Calculated properties

According to hybrid DFT (HSE06), the (112̄0) face of InAl₃P₂Sb₂ [R3m, No. 160] (d_slab = 10.5 Å) has an ionization potential of 5.44 eV.
At the HSE06+D3 level, an isolated sheet of scandium indium sulfide (ScInS₃) [Cmc2₁, No. 36] (1-layer slab) shows an ionization potential of 7.22 eV.
According to DFT (PBEsol), the (100) face of PbB₂Se₄ [I422, No. 97] (d_slab = 14.8 Å) has an ionization potential of 5.50 eV.
At the DFT (r2SCAN) level, the (010) surface of CuCd2InSe4 [Cm] (4.2 Å film) shows an ionization potential of 5.28 eV.
At the WC level, the (100) surface of Cd6S5Te [C2] (6.3 Å film) shows an ionization potential of 5.46 eV.
According to hybrid DFT (HSE06), the (112̄0) face of indium aluminum arsenide (In₃AlAs₄) [P3m1, No. 156] (d_slab = 4.2 Å) has an ionization potential of 5.88 eV.
At the WC level, the (100) surface of Ruddlesden-Popper Ba2ZrO4 [I4/mmm] (6.3 Å film) shows an ionization potential of 3.17 eV.
According to optB86b-vdW, a (101̄0)-cut slab of lithium yttrium arsenide (Li₃YAs₂) (thickness: approx. 11 Å, indexing: ordered cell, substitution: Na for outermost Li) has an ionization potential of 3.14 eV.